Computed values

LAK run on TaNb2Au6 [R-3m, #166] (remark: doubtful: it includes the strain energy of another functional's geometry) finished: mixing enthalpy with respect to P6/mmm NbAu2 and P6/mmm TaAu2 = -0.584 meV per atom